Computed values

DFT (PBEsol) gives H at the Σ9 (221)[1-10] symmetric tilt grain boundary in fcc Rh (one solute atom per 0.87 nm²) (remark: the same calculation in r2SCAN missed its lab check) an impurity segregation energy at the preferred site with respect to an interstitial position in bulk Rh (negative = exothermic) of -0.34 eV.
DFT (r2SCAN) gives interfacial B in the Rh(111)/Si3N4(0001) coincidence interface (beta polymorph of Si3N4) (1.56 nm² of interface per solute atom, surface cell ratio 25:3, relative rotation 30°, residual Si3N4 strain 2% / 2%) (remark: not checked against measurements; an idealized interface, with no sites tried inside the Si3N4) an impurity segregation energy at the preferred site with respect to an interstitial position in bulk Rh (negative = exothermic) of -0.88 eV.
DFT (PBEsol) gives O at the coincidence interface of Rh(111) with Si-terminated 3C-SiC(111) (one solute atom per 0.75 nm², matched at 4:3 surface cells, rotated by 30°, SiC strained by 0.7% and 0.7%) (remark: not checked against measurements; an idealized interface, with no sites tried inside the SiC) an impurity segregation energy at the preferred site with respect to an interstitial position in bulk Rh (negative = exothermic) of -1.74 eV.
DFT (PBEsol) gives C at the coincidence interface of Rh(111) with N-terminated WC-type TaN(0001) (one solute atom per 1.00 nm², matched at 16:13 surface cells, rotated by 13.9°, TaN strained by 1.5% and 1.5%) (remark: not checked against measurements; an idealized interface, with no sites tried inside the TaN) an impurity segregation energy at the preferred site with respect to an interstitial position in bulk Rh (negative = exothermic) of -0.10 eV.
DFT (r2SCAN) gives C at the coincidence-site interface formed by Rh(111) and wurtzite-type AlN(000-1) with N termination (substituting on the most open Rh site, one solute atom per 0.75 nm², matched at 4:3 surface cells, rotated by 30°, AlN strained by -0.1% and -0.1%) (remark: not checked against measurements; an idealized interface, with no sites tried inside the AlN; the solute relaxes over 1 Å off that site) a solute segregation energy, referenced to an interstitial site in bulk Rh (negative values favour segregation) of -0.01 eV.
RPBE predicts that interfacial H in the Rh(111)/Ti-TiN(111) coincidence interface (Ti-terminated TiN) (1.00 nm² of interface per solute atom, surface cell ratio 16:13, relative rotation 13.9°, residual TiN strain -0.4% / -0.4%) (remark: not checked against measurements; an idealized interface, with no sites tried inside the TiN) has an impurity segregation energy at the preferred site with respect to an interstitial position in bulk Rh (negative = exothermic) of -0.28 eV.